## In4Co (space group Pm-3m, no. 221)
PBEsol results
bulk modulus: 65 GPa

## CaSrBa2Te4 (space group P2/m, no. 10)
PET-MAD-S 1.6+D3(BJ) (machine-learned potential) results
bulk modulus: 35 GPa

## Ba2La2Ag2SeS5 (space group Cm)
SevenNet-0 (machine-learned potential) results
bulk modulus: 46 GPa

## Y2CaSbN (space group P4/mmm, no. 123)
PET-MAD-S 1.6 (machine-learned potential) results
bulk modulus: 73 GPa

## CoRuAu2 (space group I-4m2)
HSE06 results
bulk modulus: 165 GPa

## cubic dilithium sulfide
PBEsol results
bulk modulus: 42 GPa
measured: bulk modulus = 52 GPa

## TiBa2S2Te2 (space group I4/mmm, no. 139)
SevenNet-l3i5 (machine-learned potential) results
bulk modulus: 31 GPa

## ZnPtRuY2 (space group Imm2, no. 44)
PET-OMat-S (machine-learned potential) results
bulk modulus: 108 GPa

## ScAlO3 (space group P21/m)
rigid-ion Morse (force field) results
bulk modulus: 165 GPa
measured: ScAlO3 (orthorhombic perovskite, Pnma): bulk modulus = 218 GPa (298 K)

## NbTiZnIn (space group P4mm)
HSE06 results
bulk modulus: 128 GPa

## Pr2Ag2ZnHgGa4 (space group C222)
PET-OMat-S (machine-learned potential) results
bulk modulus: 72 GPa

## MnSr2O3 (space group Immm, no. 71)
rigid-ion Morse (force field) results
remark: doubtful: it relaxed to a cell whose proportions differ from the given one's by over 8%
bulk modulus: 76 GPa